Computed values

According to HSE06+SOC, ordered In0.75Ga0.25N (Cm, No. 8) has an intrinsic thermopower along the most conductive direction at 600 K of -677 μV/K, an intrinsic thermopower along the most conductive direction at 900 K of -494 μV/K, a S (undoped, second-best conducting axis, 600 K) of -764 μV/K, a S (undoped, second-best conducting axis, 900 K) of -451 μV/K, an undoped Seebeck coefficient along the third-best conducting direction at 600 K of -729 μV/K and an undoped Seebeck coefficient along the third-best conducting direction at 900 K of -467 μV/K.